Relaxed structures from a DFT study of interstitial H near the interface of HfO2/SiO2 on Si(001)

They can include metastable forms and reference structures, such as a clean host or a free molecule. Learned potentials proposed many of the starting structures, and made any amorphous part.

A periodic cell (H5Hf33O130Si122, net moment 1 μB), relaxed in r2SCAN:
290
Lattice="10.8885 0 0 0 10.8885 0 1.0762 -0.3654 37.9438" pbc="T T T"
O 2.862 2.749 0.133
O 8.323 8.13 0.175
Si 9.462 9.291 0.247
Si 4.037 3.878 0.28
Si 1.593 1.763 0.413
Si 1.996 7.065 0.378
Si 4.101 9.399 0.406
Si 7.195 6.998 0.477
Si 7.511 1.818 0.55
Si 9.185 3.596 0.594
Si 0.24 8.169 1.535
Si 2.825 0.068 1.598
Si 5.678 2.797 1.642
Si 8.484 0.038 1.698
Si 3.029 5.479 1.716
Si 5.635 8.215 1.736
Si 8.304 5.404 1.775
Si 0.102 2.786 1.852
Si 4.275 1.39 2.962
Si 9.784 6.808 2.983
Si 1.534 9.546 2.99
Si 7.04 9.589 3.037
Si 6.933 4.118 3.146
Si 1.566 4.172 3.068
Si 4.348 6.818 3.121
Si 9.787 1.307 3.183
Si 5.633 0.039 4.374
Si 2.934 2.747 4.368
Si 8.353 2.718 4.43
Si 0.215 5.504 4.431
Si 2.916 8.201 4.378
Si 8.407 8.177 4.359
Si 0.26 -0.041 4.485
Si 5.65 5.477 4.525
Si 1.614 1.379 5.782
Si 6.988 1.371 5.774
Si 4.259 4.087 5.795
Si 9.74 4.098 5.767
Si 7.065 6.843 5.797
Si 1.574 6.854 5.775
Si 9.742 9.504 5.788
Si 4.292 9.55 5.756
Si 8.367 0.001 7.106
Si 0.221 2.733 7.125
Si 5.645 2.734 7.133
Si 2.916 5.475 7.127
Si 5.668 8.195 7.131
Si 2.958 0.022 7.154
Si 8.4 5.454 7.157
Si 0.212 8.164 7.159
Si 4.325 1.379 8.52
Si 9.727 1.36 8.47
Si 1.571 4.115 8.488
Si 7.01 4.083 8.495
Si 4.303 6.809 8.486
Si 9.754 6.807 8.534
Si 1.58 9.528 8.496
Si 7.036 9.548 8.5
Si 11.066 -0.023 9.827
Si 8.358 2.703 9.848
Si 2.965 2.782 9.834
Si 5.702 0.021 9.869
Si 5.657 5.445 9.858
Si 11.108 5.44 9.884
Si 2.96 8.176 9.855
Si 8.377 8.175 9.874
Si 1.577 1.373 11.072
Si 9.699 4.074 11.195
Si 1.598 6.814 11.219
Si 7 6.812 11.221
Si 4.364 9.527 11.201
Si 7.04 1.352 11.286
Si 4.329 4.101 11.271
Si 9.719 9.53 11.266
Si 2.975 0.073 12.407
Si 11.081 2.645 12.435
Si 2.978 5.507 12.61
Si 8.351 5.451 12.57
Si 5.693 8.172 12.638
Si 11.123 8.166 12.581
Si 8.343 -0.048 12.697
Si 5.688 2.72 12.656
Si 1.551 4.026 13.719
Si 1.682 9.592 13.761
Si 4.296 1.296 13.931
Si 9.809 1.306 13.927
Si 9.748 6.797 13.928
Si 7.027 4.11 14.025
Si 4.268 6.905 14.059
Si 7.02 9.47 14.162
Si 2.644 2.495 15.073
Si 10.956 5.167 15.074
Si 0.572 0.163 15.187
Si 8.747 2.954 15.171
Si 3.298 8.763 15.236
Si 5.114 10.39 15.247
Si 5.863 5.745 15.322
Si 8.259 7.822 15.458
O 1.581 1.376 15.615
O 9.86 4.067 15.675
O 7.07 6.751 15.773
H 0.86 5.797 16.153
O 3.088 3.287 16.421
O 8.186 2.16 16.485
H 5.386 -0.058 16.646
O 11.227 10.238 16.597
O 5.132 5.378 16.733
O 2.519 8.647 16.707
O 8.947 8.062 16.938
Si 1.31 9.343 17.567
O 6.474 3.492 17.884
Si 7.866 2.668 17.987
Si 2.606 3.329 17.968
O 10.063 5.864 17.966
O 1.077 3.917 18.064
Si 5.322 4.598 18.127
Si 9.82 7.454 18.175
O 11.252 8.205 18.224
O 9.225 3.429 18.487
O 2.701 1.85 18.589
O 3.834 4.174 18.646
Si 10.512 4.442 18.63
O 1.985 10.223 18.745
O 7.464 1.428 18.914
O 5.968 5.506 19.305
Si 2.116 0.725 19.583
O 9.022 7.664 19.601
O 6.722 9.982 19.918
O 0.621 1.249 19.963
Si 7.587 0.458 20.185
O 10.737 4.689 20.201
O 9.187 0.187 20.343
Si 6.407 5.116 20.817
O 2.978 0.559 20.927
Si 10.39 0.972 21.066
O 7.854 4.478 21.106
Si 9.251 7.922 21.189
Hf 6.047 8.726 21.257
O 5.311 4.088 21.46
O 6.399 6.596 21.51
O 10.442 8.871 21.509
O 7.167 1.119 21.587
O 3.311 5.69 21.724
Hf 9.76 4.393 21.825
O 10.012 2.354 21.897
O 4.181 8.183 21.895
O 7.907 8.504 22.009
O 9.375 6.523 22.065
O 2.846 3.109 22.189
Si 3.928 4.288 22.243
O 1.583 7.627 22.153
O 10.933 0.19 22.383
Si 3.048 7.128 22.381
O 5.495 10.183 22.519
Hf 3.162 1.064 22.869
O 11.328 4.733 23.142
Hf 0.712 9.178 23.097
Hf 7.622 6.589 23.296
O 2.586 9.906 23.283
O 5.041 1.932 23.436
Hf 6.641 0.8 23.462
O 1.491 1.747 23.72
O 6.497 4.99 23.849
O 3.915 4.487 23.919
O 8.884 4.827 23.944
Hf 10.394 1.47 24
O 8.394 1.969 23.992
O 5.92 7.586 24.023
Hf 4.464 9.16 24.034
O 3.384 7.159 24.052
Hf 1.874 3.7 24.226
O 11.488 7.791 24.637
Hf 10.508 5.969 24.669
O 8.793 7.412 24.733
O 10.53 10.528 24.791
O 6.187 10.142 24.869
O 3.704 0.376 24.971
Hf 7.519 3.587 25.008
Hf 5.063 5.923 24.99
O 10.962 3.033 25.302
O 6.563 1.675 25.518
Hf 4.469 2.311 25.503
O 1.427 5.461 25.453
O 2.648 2.995 26.034
O 5.622 4.058 25.996
Hf 2.167 7.312 25.999
O 3.74 8.79 25.985
O 6.684 6.387 26.367
O 3.8 6.066 26.53
O 9.855 5.981 26.576
Hf 6.7 -0.063 26.694
Hf 8.419 7.493 26.707
O 8.416 9.68 26.698
O 1.293 9.134 26.834
Hf 10.419 10.336 26.831
Hf 3.005 10.551 26.826
O 1.372 0.75 26.866
O 7.996 3.794 26.901
H 5.153 8.676 26.877
O 9.821 1.382 27.059
Hf 0.91 2.7 27.198
O 4.669 0.947 27.294
O 5.856 9.04 27.478
Hf 6.505 4.957 27.902
O 10.065 7.982 27.936
O 1.949 6.913 28.054
O 7.197 1.172 28.23
O 10.354 3.912 28.217
Hf 8.832 2.51 28.37
O 2.159 3.873 28.369
O 4.863 3.788 28.53
Hf 3.4 5.487 28.51
O 8.095 6.195 28.511
Hf 10.017 5.867 28.743
O 2.826 9.737 28.798
O 5.234 6.482 28.867
Hf 0.908 8.544 28.948
O 10.621 10.328 28.913
Hf 5.516 1.918 29.194
O 0.905 1.896 29.359
O 7.276 3.524 29.393
Hf 5.619 8.427 29.47
O 5.328 10.583 29.775
O 3.643 1.564 29.872
O 11.088 7.003 30.1
Hf 2.313 3.046 30.219
O 9.258 1.916 30.268
O 7.338 8.345 30.273
O 2.884 5.203 30.401
Hf 3.473 10.434 30.526
Hf 10.877 0.532 30.582
O 9.533 4.721 30.735
O 4.297 8.518 30.92
O 1.057 9.42 30.866
O 5.822 2.542 31.232
Hf 7.904 3.29 31.374
O 1.916 0.924 31.634
O 1.032 3.757 31.681
Si 7.707 8.482 31.851
Si 10.55 4.576 31.973
O 3.491 3.451 32.063
O 7.046 4.969 32.057
O 9.178 7.935 32.081
Hf 11.174 7.944 32.112
O 9.87 0.115 32.271
O 2.37 7.276 32.309
O 7.445 10.011 32.283
Si 4.813 2.659 32.513
Hf 2.496 5.247 32.468
O 7.808 1.76 32.616
O 11.208 5.896 32.62
O 6.518 7.638 32.666
O 3.186 9.905 32.741
Si 8.392 0.293 32.909
O 4.228 1.19 32.909
Si 2.723 0.543 33.023
O 4.715 6.027 32.954
Hf 4.018 8.021 33.011
O 9.734 3.663 33.073
Si 6.368 6.006 33.059
O 5.423 3.373 33.848
O 11.164 8.768 33.915
O 1.889 0.839 34.335
O 2.421 5.243 34.429
O 8.237 0.112 34.531
O 7.167 5.913 34.478
Si 9.956 3.496 34.733
O 3.386 7.663 34.857
O 11.484 2.949 35.076
O 9.228 7.522 35.221
O 3.464 2.598 35.334
O 8.767 2.555 35.252
O 9.604 4.966 35.29
Si 10.728 8.184 35.348
Si 5.094 2.846 35.373
Si 7.79 1.285 35.549
O 6.177 1.614 35.513
Si 1.931 2.021 35.455
Si 8.454 6.119 35.461
Si 2.407 6.488 35.457
O 11.786 7.018 35.717
O 5.429 3.845 36.621
O 10.791 9.261 36.594
O 1.841 1.324 36.914
O 2.822 5.91 36.919
O 8.142 0.813 37.045
O 7.826 6.05 36.957
H 5.826 9.6 37.136
H 10.752 3.655 37.211
O 4.1 7.891 37.877

A periodic cell (H5Hf33O130Si122, charge -1), relaxed in r2SCAN:
290
Lattice="10.8885 0 0 0 10.8885 0 1.0762 -0.3654 37.9438" pbc="T T T"
O 2.862 2.727 0.148
O 8.321 8.114 0.202
Si 9.472 9.262 0.249
Si 4.042 3.852 0.275
Si 1.598 1.728 0.405
Si 2.01 7.037 0.353
Si 4.108 9.381 0.407
Si 7.208 6.965 0.486
Si 7.52 1.795 0.553
Si 9.19 3.577 0.594
Si 0.251 8.139 1.528
Si 2.832 0.047 1.603
Si 5.683 2.777 1.641
Si 8.494 0.017 1.701
Si 3.035 5.459 1.708
Si 5.639 8.19 1.733
Si 0.107 2.76 1.843
Si 8.315 5.38 1.79
Si 4.277 1.375 2.965
Si 9.791 6.792 2.989
Si 1.534 9.525 2.987
Si 7.04 9.572 3.034
Si 1.566 4.155 3.059
Si 4.345 6.802 3.119
Si 9.787 1.293 3.185
Si 6.931 4.099 3.151
Si 5.634 0.024 4.374
Si 2.933 2.736 4.365
Si 8.352 2.703 4.433
Si 0.219 5.486 4.432
Si 2.915 8.187 4.378
Si 8.408 8.164 4.359
Si 5.648 5.464 4.525
Si 0.261 10.832 4.483
Si 1.609 1.37 5.779
Si 6.983 1.36 5.776
Si 4.252 4.079 5.794
Si 9.736 4.089 5.769
Si 1.57 6.843 5.776
Si 7.06 6.835 5.796
Si 4.288 9.541 5.756
Si 9.737 9.496 5.788
Si 8.363 -0.006 7.108
Si 0.216 2.725 7.125
Si 5.636 2.728 7.131
Si 2.911 5.47 7.129
Si 5.663 8.189 7.131
Si 2.953 0.016 7.152
Si 8.393 5.448 7.156
Si 0.206 8.157 7.157
Si 4.313 1.378 8.52
Si 9.716 1.36 8.473
Si 1.561 4.114 8.488
Si 6.996 4.082 8.492
Si 4.294 6.809 8.489
Si 9.743 6.806 8.533
Si 1.569 9.528 8.494
Si 7.028 9.544 8.501
Si 11.054 -0.023 9.827
Si 8.343 2.707 9.846
Si 2.953 2.783 9.834
Si 5.693 0.023 9.865
Si 5.647 5.445 9.86
Si 11.096 5.441 9.882
Si 2.949 8.181 9.853
Si 8.366 8.174 9.877
Si 1.557 1.381 11.073
Si 9.675 4.086 11.193
Si 1.581 6.822 11.215
Si 6.987 6.813 11.227
Si 4.352 9.537 11.198
Si 7.024 1.358 11.286
Si 4.314 4.105 11.273
Si 9.703 9.535 11.268
Si 2.965 0.089 12.402
Si 11.047 2.654 12.428
Si 2.96 5.517 12.603
Si 8.336 5.459 12.585
Si 5.676 8.181 12.634
Si 11.105 8.171 12.583
Si 8.325 -0.041 12.698
Si 5.676 2.73 12.66
Si 1.511 4.047 13.697
Si 1.668 9.608 13.744
Si 4.273 1.318 13.936
Si 9.777 1.323 13.933
Si 9.726 6.818 13.946
Si 7.01 4.115 14.041
Si 4.251 6.917 14.052
Si 6.996 9.482 14.161
Si 2.61 2.534 15.055
Si 10.928 5.179 15.083
Si 0.556 0.184 15.163
Si 8.718 2.955 15.213
Si 3.276 8.774 15.223
Si 5.088 10.405 15.244
Si 5.843 5.761 15.322
Si 8.234 7.851 15.481
O 1.562 1.398 15.594
O 9.838 4.075 15.682
O 7.053 6.765 15.767
H 0.836 5.806 16.16
O 3.016 3.392 16.371
O 8.169 2.172 16.536
H 5.364 -0.053 16.644
O 11.197 10.246 16.558
O 5.099 5.4 16.72
O 2.485 8.65 16.681
O 8.894 8.118 16.965
Si 1.281 9.361 17.539
Si 2.552 3.411 17.927
O 6.446 3.529 17.878
Si 7.835 2.705 18.037
O 9.986 5.927 17.984
O 1.034 4.015 18.057
Si 5.297 4.641 18.131
Si 9.772 7.521 18.215
O 11.225 8.236 18.207
O 2.607 1.901 18.461
O 9.198 3.48 18.503
O 3.802 4.205 18.625
Si 10.468 4.515 18.653
O 1.958 10.268 18.686
O 7.416 1.5 19.002
O 5.944 5.571 19.279
Si 2.06 0.791 19.489
O 9.027 7.788 19.648
O 11.447 1.278 19.888
O 6.631 10.065 20.049
O 10.714 4.772 20.213
Si 7.514 0.531 20.291
O 9.12 0.258 20.423
O 2.996 0.688 20.783
Si 6.398 5.223 20.802
Si 10.373 1.043 21.054
O 7.835 4.545 21.053
Si 9.215 8.032 21.255
O 5.291 4.194 21.43
Hf 5.96 8.846 21.447
O 6.408 6.697 21.485
O 3.235 5.778 21.645
O 10.4 8.973 21.624
O 7.085 1.192 21.689
O 4.097 8.23 21.705
Hf 9.713 4.486 21.837
O 10.015 2.44 21.871
O 2.869 3.171 22.138
O 9.326 6.599 22.074
O 7.882 8.604 22.089
Si 3.891 4.401 22.177
O 1.533 7.694 22.212
O 11.007 0.303 22.346
Si 3.015 7.219 22.33
O 5.254 10.372 22.629
Hf 3.22 1.072 22.713
O 11.295 4.798 23.137
O 2.589 10.063 23.105
Hf 0.734 9.277 23.174
Hf 7.588 6.69 23.33
Hf 6.565 0.855 23.584
O 4.924 2.014 23.641
O 1.624 1.825 23.705
O 3.838 4.644 23.828
O 6.48 5.049 23.804
Hf 10.458 1.565 23.947
O 8.867 4.875 23.943
O 5.869 7.674 23.945
O 8.42 2.004 24.011
O 3.381 7.263 24.025
Hf 1.869 3.839 24.167
Hf 4.3 9.288 24.24
Hf 10.445 6.034 24.744
O 11.403 7.834 24.668
O 8.719 7.464 24.806
O 10.645 10.638 24.755
Hf 5.042 5.969 24.938
O 6.246 10.156 24.907
Hf 7.507 3.626 24.987
O 3.766 0.33 25.081
O 11.02 3.091 25.261
O 1.401 5.522 25.43
O 6.609 1.684 25.583
Hf 4.556 2.21 25.788
O 2.724 3.013 25.903
O 5.602 4.037 25.898
Hf 2.193 7.406 25.922
O 6.661 6.326 26.316
O 4.183 8.61 26.343
O 3.755 5.989 26.468
O 9.782 6.001 26.618
O 8.585 9.778 26.564
Hf 6.774 -0.213 26.774
Hf 8.3 7.597 26.786
H 5.012 8.332 26.804
Hf 2.928 10.387 26.79
Hf 10.493 10.441 26.801
O 1.442 0.787 26.855
O 7.992 3.78 26.893
O 1.228 9.101 26.906
O 9.918 1.477 27.043
Hf 0.94 2.72 27.148
O 4.75 0.838 27.35
O 6.484 8.796 27.583
Hf 6.478 4.915 27.845
O 1.968 6.95 28.058
O 9.945 7.936 28.06
O 7.292 1.127 28.222
O 10.388 3.928 28.212
O 2.232 3.81 28.315
Hf 8.868 2.524 28.371
O 4.911 3.601 28.376
Hf 3.332 5.516 28.444
O 7.993 6.163 28.538
Hf 9.93 5.864 28.752
O 5.198 6.39 28.829
O 2.752 9.677 28.851
O 10.605 10.345 28.889
Hf 0.829 8.512 28.977
Hf 5.595 1.859 29.183
O 0.93 1.878 29.354
O 7.281 3.483 29.399
Hf 5.776 8.308 29.434
O 5.404 10.445 29.67
O 3.729 1.492 29.897
O 11.073 6.926 30.126
Hf 2.374 2.977 30.182
O 9.276 1.905 30.276
O 2.935 5.11 30.369
O 7.399 8.181 30.401
Hf 3.575 10.342 30.478
Hf 10.896 0.509 30.578
O 9.519 4.673 30.756
O 4.399 8.448 30.905
O 0.92 9.368 30.894
O 5.843 2.507 31.236
Hf 7.912 3.251 31.374
O 1.948 0.86 31.605
O 1.057 3.701 31.628
Si 10.576 4.504 31.955
Si 7.721 8.408 31.966
O 3.496 3.377 32.078
O 7.076 4.937 32.085
Hf 11.17 7.866 32.127
O 9.179 7.848 32.24
O 9.883 0.112 32.282
O 2.391 7.216 32.263
O 7.466 9.96 32.318
Hf 2.512 5.187 32.43
Si 4.83 2.6 32.512
O 7.803 1.722 32.634
O 11.236 5.812 32.627
O 3.215 9.839 32.697
O 6.508 7.6 32.788
Si 8.409 0.263 32.916
O 4.264 1.126 32.917
O 4.729 5.951 32.948
Si 2.754 0.477 32.983
Hf 4.053 7.958 32.956
O 9.781 3.586 33.072
Si 6.375 5.943 33.099
O 5.439 3.323 33.848
O 11.209 8.712 33.934
O 1.93 0.778 34.31
O 2.44 5.195 34.407
O 8.264 0.074 34.544
O 7.185 5.83 34.518
Si 9.99 3.44 34.724
O 3.411 7.618 34.825
O 11.511 2.881 35.084
O 3.488 2.54 35.346
O 8.795 2.517 35.269
O 9.643 4.912 35.288
O 9.259 7.463 35.254
Si 1.959 1.951 35.435
Si 5.113 2.801 35.368
Si 2.442 6.444 35.426
Si 10.762 8.128 35.355
O 6.201 1.578 35.528
Si 8.488 6.054 35.47
Si 7.814 1.249 35.552
O 11.823 6.969 35.742
O 5.438 3.806 36.62
O 10.81 9.214 36.602
O 1.865 1.259 36.905
O 2.873 5.875 36.897
O 7.868 5.986 36.976
O 8.156 0.78 37.056
H 5.835 9.589 37.143
H 10.758 3.644 37.215
O 4.103 7.88 37.877

A periodic cell (H5Hf33O130Si122, charge -1), relaxed in r2SCAN:
290
Lattice="10.8885 0 0 0 10.8885 0 1.0762 -0.3654 37.9438" pbc="T T T"
O 2.869 2.732 0.168
O 8.323 8.117 0.22
Si 4.049 3.857 0.278
Si 9.475 9.265 0.254
Si 1.606 1.733 0.424
Si 2.01 7.035 0.367
Si 4.11 9.379 0.406
Si 7.21 6.969 0.498
Si 7.527 1.798 0.559
Si 9.199 3.581 0.602
Si 0.255 8.145 1.534
Si 2.841 0.048 1.607
Si 5.692 2.784 1.645
Si 8.502 0.022 1.706
Si 3.045 5.463 1.717
Si 5.642 8.197 1.739
Si 8.322 5.384 1.796
Si 0.114 2.767 1.857
Si 4.287 1.379 2.965
Si 9.798 6.797 2.992
Si 1.541 9.53 2.99
Si 7.047 9.578 3.036
Si 1.576 4.162 3.067
Si 4.353 6.807 3.124
Si 9.795 1.297 3.191
Si 6.939 4.104 3.155
Si 5.643 0.031 4.376
Si 2.942 2.739 4.367
Si 8.36 2.708 4.436
Si 0.228 5.494 4.435
Si 2.923 8.192 4.381
Si 8.415 8.17 4.359
Si 5.657 5.47 4.527
Si 0.27 10.838 4.486
Si 1.619 1.375 5.78
Si 6.992 1.367 5.776
Si 4.262 4.084 5.794
Si 9.745 4.095 5.768
Si 7.069 6.841 5.796
Si 1.579 6.85 5.777
Si 4.297 9.547 5.755
Si 9.745 9.502 5.787
Si 8.373 0.001 7.106
Si 0.226 2.732 7.123
Si 5.647 2.735 7.131
Si 2.921 5.476 7.127
Si 5.673 8.195 7.129
Si 2.963 0.022 7.152
Si 8.404 5.455 7.155
Si 0.215 8.164 7.157
Si 4.324 1.385 8.516
Si 9.727 1.366 8.468
Si 1.571 4.12 8.483
Si 7.008 4.089 8.49
Si 4.304 6.815 8.485
Si 9.754 6.813 8.53
Si 1.579 9.535 8.492
Si 7.037 9.553 8.496
Si 11.067 -0.014 9.823
Si 8.356 2.713 9.843
Si 2.965 2.791 9.829
Si 2.959 8.186 9.85
Si 5.703 0.03 9.861
Si 11.108 5.448 9.877
Si 5.658 5.452 9.855
Si 8.377 8.184 9.87
Si 1.573 1.388 11.067
Si 9.691 4.091 11.187
Si 1.593 6.827 11.211
Si 6.997 6.826 11.216
Si 4.361 9.544 11.192
Si 7.034 1.365 11.279
Si 4.325 4.112 11.266
Si 9.714 9.544 11.26
Si 2.977 0.096 12.399
Si 11.069 2.664 12.424
Si 2.973 5.523 12.6
Si 8.348 5.471 12.565
Si 5.686 8.189 12.626
Si 11.118 8.181 12.572
Si 8.336 -0.032 12.689
Si 5.684 2.736 12.652
Si 1.534 4.051 13.703
Si 1.676 9.615 13.738
Si 4.286 1.323 13.933
Si 9.792 1.333 13.915
Si 9.739 6.826 13.926
Si 7.019 4.134 14.015
Si 4.26 6.927 14.045
Si 7.006 9.491 14.149
Si 2.624 2.529 15.064
Si 10.947 5.196 15.069
Si 0.56 0.189 15.156
Si 8.733 2.981 15.169
Si 3.283 8.783 15.219
Si 5.1 10.41 15.241
Si 5.853 5.769 15.31
Si 8.243 7.856 15.453
O 1.57 1.395 15.594
O 9.851 4.094 15.655
O 7.063 6.772 15.754
H 0.85 5.825 16.148
O 3.038 3.353 16.397
O 8.167 2.2 16.48
O 11.197 10.248 16.547
H 5.38 -0.049 16.64
O 5.108 5.403 16.707
O 2.491 8.66 16.677
O 8.916 8.125 16.927
Si 1.283 9.37 17.532
Si 2.562 3.403 17.95
O 6.442 3.524 17.865
Si 7.844 2.716 17.985
O 1.041 4.006 18.048
O 10.005 5.932 17.959
Si 5.302 4.643 18.119
Si 9.778 7.523 18.183
O 11.228 8.244 18.201
O 2.633 1.914 18.542
O 9.199 3.493 18.462
O 3.806 4.224 18.622
Si 10.473 4.518 18.638
O 1.96 10.278 18.677
O 7.461 1.466 18.897
O 5.953 5.567 19.267
Si 2.035 0.782 19.518
O 8.995 7.789 19.595
O 11.409 1.272 19.861
O 6.647 10.077 19.959
Si 7.5 0.559 20.227
O 10.705 4.77 20.197
O 9.091 0.275 20.456
Si 6.393 5.207 20.795
O 2.9 0.622 20.857
O 7.828 4.529 21.048
Si 10.361 1.053 21.054
Si 9.186 8.029 21.199
Hf 5.979 8.825 21.319
O 5.276 4.188 21.421
O 6.396 6.69 21.464
O 7.008 1.291 21.564
O 3.244 5.79 21.627
O 10.37 8.976 21.556
Hf 9.711 4.496 21.836
O 4.115 8.259 21.825
O 10.028 2.451 21.873
O 9.294 6.604 22.014
O 7.858 8.616 22.034
O 2.836 3.185 22.142
O 1.529 7.713 22.141
Si 3.878 4.402 22.174
O 11.016 0.305 22.333
Si 2.998 7.21 22.347
O 5.342 10.339 22.508
Hf 3.114 1.076 22.782
O 11.299 4.855 23.125
Hf 0.674 9.248 23.124
Hf 7.594 6.691 23.319
O 2.559 9.985 23.258
Hf 6.529 0.947 23.472
O 4.835 2.008 23.561
O 1.563 1.864 23.713
O 3.835 4.655 23.823
O 6.474 5.064 23.805
O 8.865 4.876 23.907
O 5.859 7.671 23.942
Hf 10.42 1.575 23.957
O 8.399 2.012 23.959
O 3.338 7.245 24.02
Hf 4.406 9.248 24.084
Hf 1.85 3.873 24.165
O 8.797 7.443 24.733
O 11.477 7.85 24.663
O 10.667 10.642 24.731
Hf 10.42 6.039 24.752
O 6.109 10.297 24.785
Hf 7.481 3.637 25.001
Hf 5.041 5.977 24.963
O 3.648 0.382 25.056
O 10.987 3.128 25.241
O 6.555 1.756 25.473
O 1.398 5.512 25.465
Hf 4.534 2.213 25.741
H 7.087 8.675 25.747
O 2.709 3.06 25.882
O 5.566 4.057 25.903
Hf 2.171 7.342 26.003
O 3.758 8.799 26.005
O 6.673 6.292 26.319
O 3.773 6.054 26.505
O 9.775 5.972 26.604
O 8.743 9.842 26.634
Hf 6.879 10.462 26.646
Hf 8.242 7.645 26.759
Hf 10.616 10.475 26.794
O 1.513 0.829 26.907
O 7.972 3.753 26.897
O 1.324 9.136 26.873
Hf 3.054 10.485 26.922
O 9.972 1.498 27.006
Hf 0.915 2.76 27.141
O 4.671 0.899 27.359
O 6.538 8.909 27.835
Hf 6.488 4.908 27.873
O 10.001 7.914 28.038
O 7.247 1.079 28.105
O 1.954 6.911 28.07
O 10.35 3.902 28.213
Hf 8.829 2.446 28.344
O 2.216 3.809 28.326
O 4.895 3.646 28.425
Hf 3.374 5.473 28.483
O 7.99 6.15 28.563
Hf 9.919 5.86 28.728
O 5.21 6.376 28.881
O 2.809 9.704 28.885
O 10.658 10.34 28.877
Hf 0.827 8.491 28.984
Hf 5.6 1.803 29.176
O 0.904 1.886 29.393
O 7.274 3.427 29.391
Hf 5.764 8.274 29.512
O 5.408 10.53 29.797
O 3.701 1.509 29.89
O 11.055 6.923 30.139
Hf 2.355 2.977 30.194
O 9.238 1.844 30.254
O 2.905 5.127 30.387
O 7.384 8.112 30.48
Hf 10.889 0.493 30.583
Hf 3.585 10.379 30.552
O 9.513 4.631 30.781
O 0.912 9.351 30.899
O 4.384 8.483 30.977
O 5.84 2.483 31.239
Hf 7.903 3.233 31.367
O 1.938 0.843 31.633
O 1.058 3.687 31.669
Si 10.571 4.487 31.98
Si 7.715 8.381 32.029
O 3.5 3.382 32.078
O 7.055 4.918 32.095
Hf 11.162 7.852 32.136
O 9.886 0.098 32.296
O 2.384 7.208 32.298
O 9.176 7.828 32.303
O 7.468 9.94 32.357
Si 4.824 2.589 32.507
Hf 2.505 5.18 32.456
O 7.811 1.715 32.644
O 11.229 5.802 32.64
O 3.188 9.832 32.772
Si 8.413 0.253 32.93
O 4.242 1.118 32.915
O 6.498 7.586 32.86
Si 2.729 0.471 33.022
O 4.714 5.939 32.977
Hf 4.039 7.955 33.002
O 9.785 3.577 33.11
Si 6.363 5.919 33.123
O 5.432 3.304 33.852
O 11.214 8.696 33.95
O 1.907 0.789 34.343
O 2.42 5.182 34.435
O 7.185 5.787 34.537
O 8.274 0.077 34.562
Si 9.988 3.441 34.754
O 3.395 7.604 34.87
O 11.508 2.89 35.127
O 8.791 2.521 35.305
O 9.646 4.912 35.326
O 9.246 7.46 35.273
O 3.487 2.534 35.367
Si 5.112 2.794 35.374
Si 10.753 8.119 35.366
O 6.2 1.572 35.545
Si 1.954 1.96 35.464
Si 8.481 6.046 35.487
Si 2.421 6.429 35.453
Si 7.815 1.247 35.567
O 11.805 6.957 35.777
O 5.439 3.805 36.623
O 10.803 9.215 36.608
O 1.865 1.262 36.932
O 2.856 5.859 36.925
O 7.856 5.99 36.994
O 8.152 0.772 37.073
H 5.835 9.584 37.14
H 10.778 3.655 37.232
O 4.106 7.874 37.886
